First-principles data

Formula  Space group  System  Method  N(E) within ~0.2 eV of E$_F$ [states/eV per atom]
tetragonal LaLiBi$_2$  P4/nmm, no. 129  constrained to the LaPdBi$_2$ lattice  HSE  0.237